Simulation summary

the study of doping limits (r2SCAN, against HSE06's band edges) predicts that Ag2CdSiTe4 [I-42m] has a n-type doping limit below the conduction-band bottom of 0.594 eV and a p-type doping limit above the valence-band top of 0.07 eV.
DFT (r2SCAN) gives an interstitial selenium atom (Seᵢ) in ordered Hf₀.₂₅Ti₀.₇₅N [Pm3̄m, cubic] a change of the cell's net moment with one Se atom added of 0.00 μB.
r2SCAN+rVV10 predicts that CsNaS₃ [Cmc2₁, orthorhombic] has a volume of 27.4 Å³/atom.
the study of a defect (r2SCAN+rVV10, against HSE06's band edges) gives an interstitial hydrogen atom (Hᵢ) in AgGaTeSe [I2₁2₁2₁, orthorhombic] a defect's formation energy in mid-gap, under the growth that favours it of 1.54 eV.